First-principles data

According to r²SCAN+U, Cs8Mo3O12(AsO4) in No. 4 (remark: the magnetic order is undecided) has a maximum local magnetic moment of 0.44 μB, a J_s of 0.02 T and a min(E_non-FM) − E_FM of 0.0 meV per magnetic atom. According to r²SCAN+rVV10, the (11-20) surface plane of AlBPN in No. 160 has a surface energy σ of 1.78 J/m². At the HSE06 level, Mg9Zn2As4Te5 in No. 166 shows a calculated minimum direct band gap of 1.97 eV. According to r2SCAN, SiS2 (silicon disulfide) in No. 137 has a net magnetic moment μ of 0.00 μ_B/atom.